FeH2F5 (space group No. 15); r²SCAN; magnetization M 0.00 Bohr magnetons per atom
TiOBr (space group No. 59); GGA-PBE; magnetization M 0.00 Bohr magnetons per atom
Sr3CoO5 (space group No. 186); r²SCAN+U; magnetization M 0.00 Bohr magnetons per atom
LiGaO2 (space group P41212); GGA-PBEsol; magnetization M 0.00 Bohr magnetons per atom
Rb3LaI3Br3 (space group C2/c); r²SCAN+rVV10; magnetization M 0.00 Bohr magnetons per atom
La5In3Br (space group No. 193); r²SCAN; magnetization M 0.00 Bohr magnetons per atom
Fe2Ga3S7 (space group No. 1); r²SCAN+rVV10; magnetization M 0.00 Bohr magnetons per atom
a-type KCuF3 (space group I4/mcm); HSE06; magnetization M 0.00 Bohr magnetons per atom